compound & symmetry & system & method & remark & result \\
\hline
(0001)-oriented β-Si$_3$N$_4$ with surface concentrations of 6.0 × 10¹⁴ NH$_2$/cm² and 6.0 × 10¹⁴ NH/cm² & - & N atom (in C4H12N2Si; bonded to 2 C and Si; N-C 1.45 Å, N-Si 1.71 Å) of the adsorbed product of the step N-SiH(NMe2)2* + H → N-SiH(NMe2)(NMeCH2)* + H2 (earlier: SiH(NMe2)3 binds at N-H and loses NMe2 as HNMe2), coverage 0.67 per nm² & r2SCAN ΔSCF on r2SCAN+rVV10 geometries & not checked against measurements; the product may have lower forms & ΔBE(N 1s) vs. N bonded to 2 C and Si in SiH(NMe2)3(g) -1.07 eV; initial-state N 1s CLS (ref.: N bonded to 2 C and Si in gas-phase TDMAS, SiH(NMe2)3) -0.22 eV; relaxation contribution to the N 1s BE shift relative to N bonded to 2 C and Si in the free SiH(NMe2)3 molecule -0.85 eV \\
bulk GaP (F-43m) in which Si substitutes for 6.25% of the Ga (N_Si = 1.5×10²¹ cm⁻³) & - & periodic array of neutral dopants, at the undoped r2SCAN lattice, no spin-orbit coupling & HSE06 on r2SCAN geometries & not checked against measurements & number of free electrons per dopant atom 1; computed band gap E$_g$ of the undoped host 2.263 eV \\
polar orthorhombic Hf$_{0.5}$Zr$_{0.5}$O$_2$ (space group 29) with a cation-site Sn fraction of 6.25% & - & clamped to the polar phase's (111) plane at -2% biaxial strain, in its own lowest orientation, one quasi-random Hf15Zr15Sn2O64 cell & PBEsol & not checked against measurements & shortest pseudocubic lattice parameter 5.004 angstrom; intermediate pseudocubic lattice constant 5.018 angstrom; longest pseudocubic lattice parameter 5.201 angstrom \\
(-111)-oriented monoclinic HfO$_2$ after surface hydroxylation (2.3 × 10¹⁴ terminal and 2.3 × 10¹⁴ bridging OH groups/cm²) & - & Cl atom (in Cl5W; bonded to W, and to Hf of the surface) of reacted WCl6 (split into Cl5W (on Hf and O) and Cl (on Hf)), coverage 0.76 per nm² & r2SCAN ΔSCF on r2SCAN+rVV10 geometries & its lab check passed, but had no case like this; other products may be lower & BE(Cl 2p3/2) relative to E$_{vac}$ of the surface prior to adsorption (single-line experimental calibration) 204.05 eV \\
scission of surface-bound CCHCHCHC into surface-bound CHCHCHC and a carbon adatom on Pt(111) & - & - & rev-vdW-DF2 & this method missed its lab check; the barrier may be too low, as DFT didn't follow the whole path & barrier height from the adsorbed reactant to the transition state 1.64 eV \\
C & Fd-3m & Y on C's site, net spin 1 μB at charge 0 and 0 μB at charge -1 & r2SCAN & - & configuration coordinate displacement ΔQ for the 0/-1 transition 2.83 amu^½ Å; maximum atomic displacement between charge states 0 and -1 0.27 angstrom \\
ML GaS/ML Ga$_2$Te$_3$ vdW heterostructure (Ga$_2$Te$_3$ in the polar α-In$_2$Se$_3$ phase) & - & 2×2 on √3×√3 cells, rotated by 30°, the polar layer strained to fit, the polar layer's dipole away from GaS, which lies on its sixfold side & rev-vdW-DF2 with spin-orbit coupling & not checked against measurements; rough, as the gap is nearly or fully closed & energy of the GaS conduction band minimum minus that of the polar layer 1.114 eV; E$_{CB}$ of GaS on the vacuum scale (zero in the vacuum beneath the polar layer) -3.309 eV \\
interstitial hydrogen near the interface between Si$_2$N$_2$O and Si(001) & - & 1.0 Å into the Si from interface 1, bonded to 1 Si at charge +1, bonded to 1 Si at charge -1 & r2SCAN & one site in one model; includes a wider rearrangement of the stack; its depth differs with its charge; the same calculation in HSE06 missed its lab check & effective U for charge state 0 -2.22 eV \\